At the r²SCAN+SOC level, Ca2Ag (space group I4/mcm, tetragonal) shows a formation enthalpy of -0.2 eV atom⁻¹.

According to SOGGA, RbHgInF6 (space group P312) has an average electronic part of the relative permittivity of 2.226, a polarization-averaged long-wavelength refractive index of 1.492 and a birefringence (ne − no) of -0.108.

According to PET-OMAD-S (machine-learned potential), WPt2Cu (space group P4/mmm, tetragonal) (ε_biax = -1.5% in the (100) plane) (remark: without LO-TO splitting) has a maximum zone-center phonon frequency (no LO-TO splitting) of 223 cm^-1.

At the PBEsol level, Cd5S3Te2 (space group C2, monoclinic) shows a hole effective mass (harmonic mean over directions) of 0.207 m_e, a polycrystalline shear modulus in the Voigt-Reuss-Hill approximation of 15.98 GPa, an aggregate Young's modulus Y (VRH) of 43.47 GPa, an ω_max(Γ) of the simulation cell of 277.5 cm^-1, a Poisson's ratio (Hill) of 0.360 and a speed of sound (longitudinal, polycrystalline) of 3.682 km s⁻¹.

At the PET-MAD-S 1.6 (machine-learned potential) level, ScAl3N4 (space group P3m1, trigonal) (ε_biax = -0.5% in the (0001) plane) shows an energy relative to the unstrained structure of 0.635 meV atom⁻¹ and a mean in-plane stress σ∥ (positive = tensile) of -1.808 GPa.

At the PBEsol level, NaGaGeBrCl5 (space group P1, triclinic) shows an electron band mass of 0.69 m_e.

According to HSE03, β-CoAl (+3% biaxial strain parallel to (111), zero out-of-plane strain) has a lowest optical phonon frequency at Γ (imaginary shown as negative) of 289.1 cm^-1.

At the TM level, CaMgS2 (space group Cmcm, orthorhombic) shows an electron band mass of 0.57 m_e.

At the PET-OMat-S (machine-learned potential) level, Nb3V2CN4 (space group P3m1) shows a polycrystalline shear modulus in the Voigt-Reuss-Hill approximation of 194.5 GPa, an aggregate Young's modulus Y (VRH) of 483.8 GPa, a stiffness matrix element C11 of 573.6 GPa, a stiffness matrix element C12 of 166.9 GPa, a stiffness matrix element C13 of 158.7 GPa and a stiffness matrix element C33 of 730.4 GPa.

According to PBEsol, InAlGe2 (space group P4/mmm, tetragonal) has a ρ_calc of 5.963 g/cc, an average distance from each atom to its closest neighbor of 2.875 angstrom, a length of lattice vector a of 3.360 angstrom, a c-axis length of 7.079 angstrom and an avg. NN distance at the Ge site (13 neighbors) of 3.085 angstrom.

According to rev-vdW-DF2, Au3N (space group Pm-3m) has a lowest optical phonon frequency at Γ (imaginary shown as negative) of -30.83 cm^-1.

According to rSCAN, CaY2SnO (space group P4/mmm, tetragonal) has a formation enthalpy of -1.6 eV atom⁻¹.

According to HSE06, Sr2TiRuO6 (space group I4/m, tetragonal) has a calculated bandgap energy of 0.0 eV.

According to AM05, Ba2IrZnN (space group P4/mmm, tetragonal) has a calculated bandgap energy of 0.0 eV.

At the SevenNet-0 (machine-learned potential) level, CoNi2Cu (space group P4/mmm, tetragonal) shows a stiffness matrix element C44 of 76.46 GPa, a Poisson's ratio (Hill) of 0.363, a speed of sound (longitudinal, polycrystalline) of 5.357 km s⁻¹, a speed of sound (shear waves, polycrystal) of 2.483 km s⁻¹ and a Debye temperature from elastic wave velocities of 371.2 K.

At the PBEsol+DMFT level, ilmenite NiTiO3 (uniaxial strain ∥ [0001]: -1%) (remark: not the ground state) shows a largest long-lived d-shell local moment in the paramagnetic state of 1.853 μB and an instantaneous d-shell moment (maximum over sites) of 1.897 μB.

According to optB88-vdW, Ti6N (space group P-31m) has a formation enthalpy of -0.6 eV atom⁻¹.

At the PBEsol level, NaLiCdO2 (space group C2/m, monoclinic) (+2.25% biaxial strain parallel to (001), zero out-of-plane strain) (remark: doubtful: two programs disagree under PBEsol) shows an energy relative to the unstrained structure of 6.648 meV atom⁻¹.

According to LDA, In3Al2As2P3 (space group Imm2) has a formation enthalpy of -0.3 eV atom⁻¹.

According to HSE06, K2ScH5 (space group P4/mmm, tetragonal) (remark: doubtful) has an electron band mass of 0.96 m_e.

According to HSE06, chalcopyrite ZnGeAs2 (space group I-42d, tetragonal) (+3.6% biaxial strain parallel to (110), zero out-of-plane strain) has a calculated smallest direct gap of 0.456 eV, an energy relative to the unstrained structure of 28.79 meV atom⁻¹ and a mean in-plane stress σ∥ (positive = tensile) of 5.219 GPa. Measurements on unstrained ZnGeAs2 (I-42d) find a band gap of 1.16 eV (thermal gap, extrapolated to 0 K, conductivity).

At the GFN1-xTB (tight binding) level, Sn2SiGe5 (space group Cm, monoclinic) (+3% biaxial strain parallel to (001), zero out-of-plane strain) (remark: without LO-TO splitting) shows a maximum zone-center phonon frequency (no LO-TO splitting) of 309 cm^-1.

According to LDA, In6AlP7 (space group I-4m2, tetragonal) (remark: doubtful: it includes the strain energy of another functional's geometry) has a formation enthalpy of -0.3 eV atom⁻¹.

According to MACE-MPA-0+D3(BJ) (machine-learned potential), Cs2CdZn2O4 (space group C2/m, monoclinic) has a polycrystalline shear modulus in the Voigt-Reuss-Hill approximation of 14.73 GPa, an aggregate Young's modulus Y (VRH) of 40.03 GPa, an ω_max(Γ) of the simulation cell of 438.7 cm^-1, a Poisson's ratio (Hill) of 0.359, a speed of sound (longitudinal, polycrystalline) of 3.337 km s⁻¹ and a speed of sound (shear waves, polycrystal) of 1.567 km s⁻¹.

According to MACE-MPA-0 (machine-learned potential), AgBSnO4 (space group I-4, tetragonal) has a volume per atom of 14 Å³ per atom.

According to MACE-MPA-0 (machine-learned potential), TiMo2Co (space group Imm2, orthorhombic) has a lowest optical phonon frequency at Γ (imaginary shown as negative) of 113.3 cm^-1.

According to HSE12, ZrCo2Sb2 (space group I4/mmm) (remark: doubtful: it relaxed to a cell whose proportions differ from the given one's by over 8%) has a calculated bandgap energy of 0.0 eV.

At the PBEsol level, CaRhSn3 (space group I4mm, tetragonal) shows an ab-plane ρ × λ of 24.27 10⁻¹⁶ Ω m², a ρλ along the c-axis of 15.84 10⁻¹⁶ Ω m², a Poisson's ratio (Hill) of 0.402, a speed of sound (longitudinal, polycrystalline) of 3.722 km s⁻¹, a speed of sound (shear waves, polycrystal) of 1.507 km s⁻¹ and a Debye temperature from elastic wave velocities of 174.9 K.

At the GW (G0W0 from r²SCAN) level, theta-Al2O3 (space group C2/m) shows a calculated bandgap energy of 7.6 eV. Measurements on it find a band gap of 7.4 eV (θ).

According to vdW-DF2, Lu2PdAg (space group P4/mmm, tetragonal) (uniaxial strain ∥ [110]: +1.5%) has a volume per atom of 23 Å³ per atom.

According to HSE06, TaWMo2C4 (space group Pmm2, orthorhombic) has a density of states N(E) averaged over approximately EF ± 0.2 eV of 0.297 states/eV per atom.

At the HISS level, Pt2RhCu3 (space group P4/mmm) shows a volume per atom of 14 Å³ per atom.